DFT results

CdHg5S2Se4 in P1 by hybrid DFT (HSE06) -> calculated band gap 0.27 eV
tetragonal RhCo3Al4 in P4/mmm by SOGGA -> volume 11.7 Å³/atom
Y2Mo2O7 pyrochlore, under biaxial strain of -1% in the (001) plane by DFT (PBEsol) -> calculated band gap 0.00 eV
trigonal W2MoO6 in P-31m by PBEsol+DMFT -> largest lasting moment of a d shell in the paramagnet 0.745 μB, largest instantaneous moment of a d shell 1.836 μB, mass enhancement of the quasiparticles 1.526
orthorhombic CdBe3S3Se in Pmm2 by PET-OMat-S (machine-learned potential) -> volume 17.7 Å³/atom
β-Ga2Se3 in Cc, +1% uniaxial strain along [010] by GLLB-SC -> calculated smallest direct gap 2.267 eV [experiment: unstrained Ga2Se3 (β, Cc): band gap 1.98 eV (300 K, electrical)]
AlB2-type TiB2 in P6/mmm, +1.12% shear strain between [1-100] and [11-20] by PBEsol+DMFT -> largest lasting moment of a d shell in the paramagnet 0.029 μB, largest instantaneous moment of a d shell 1.550 μB, mass enhancement of the quasiparticles 1.085
hexagonal Fe6InSi in P-6m2 by PET-OMat-S (machine-learned potential) -> formation energy 0.00 eV/atom
monoclinic Hf3PtS4Te4 in P2/m, under biaxial strain of +3% in the (100) plane by r²SCAN+D3(BJ) -> density of states within about 0.4 eV of the Fermi level 0.240 states/eV per atom, energy relative to the unstrained cell 16.04 meV/atom, mean in-plane stress, positive in tension 3.028 GPa
SrGa2P2 in P63/mmc by TM -> volume 22.0 Å³/atom
CaPb2O5 in P-1 by SevenNet-0 (machine-learned potential) (remark: without LO-TO splitting) -> highest zone-center phonon 560 cm-1
tetragonal TaMoCo6 in I4mm by EAM (force field) -> lowest optical phonon at the zone centre (negative if imaginary) 116.7 cm⁻¹